DFT results

| crystal | symmetry | case | theory | remark | result | lab value |
|---|---|---|---|---|---|---|
| Cu2InAlO4 | P-3m1 | - | PBEsol | - | total (electronic + ionic) dielectric constant 9.5 | - |
| CsRbClI | R3m | (11-20) surface, 10.2 Å film | PBEsol | doubtful: it includes the strain energy of another functional's geometry | surface energy σ 0.16 J m⁻² | - |
| Ge6 S5 Se1 Sn3 Te3 | P31m | - | PET-OMAD-S (machine-learned potential) | - | E_form -0.25 eV/atom | - |
| Bi1 Ge1 Sb1 Te4 | R3m | atomically thin sheet, 1L | rVV10 | - | average nearest-neighbor distance ⟨dNN⟩ 3.036 angstrom; vertical distance between the top and bottom atoms 11.43 angstrom; unit-cell parameter a 4.339 angstrom | - |
| ordered TaAs0.5P0.5 | Pc | - | PBE | - | E_form -0.72 eV/atom | - |
| zinc-blende SnC | F-43m | - | HSE06@PBE | - | calculated bandgap energy 1.54 eV | - |
| As2 Ga3 In1 Sb2 | P3m1 | (11-20) facet, d_slab = 10.7 Å | r2SCAN | - | electron affinity (EA) 4.01 eV | - |
| Ag1 Cu1 S1 | Cmcm | (100) facet, d_slab = 7.8 Å | LDA | - | electron affinity (EA) 4.36 eV | - |
| As2 Mg3 | P42/nmc | neutral As vacancy (site 1 of 3), 40 atoms per supercell | AM05 | - | calculated max. energy gap near EF 0.746 eV; calculated occupied-unoccupied gap 0.000 eV | undoped As2 Mg3 (cubic, Ia-3): band gap = 2.6 eV |
| Sc3Al2GaN6 | C2/m | - | MACE-MPA-0 (machine-learned potential) | - | polycrystalline shear modulus in the Voigt-Reuss-Hill approximation 127.9 GPa; polycrystalline Young's modulus (Hill) 318.2 GPa; frequency of the highest optical mode at Γ in the computed cell 616.3 cm^-1; excess enthalpy over a mechanical mixture of P4/mmm ScAlN2 and P4/mmm ScGaN2 -1.178 meV atom⁻¹ | - |
| TaWS3Se | C2/m | sheet, 2 layers | PBE+D3(BJ) | - | average nearest-neighbor distance ⟨dNN⟩ 2.448 angstrom; vertical distance between the top and bottom atoms 9.388 angstrom; average interlayer distance d 6.224 angstrom | - |
| Ni2 Sc2 Sn1 | P4/mbm | (100) facet, d_slab = 10.7 Å | PBE | - | average nearest-neighbor distance ⟨dNN⟩ 2.597 angstrom; film thickness measured between the outermost atomic centers 9.158 angstrom; minimum atomic pair distance r_min 2.481 angstrom | - |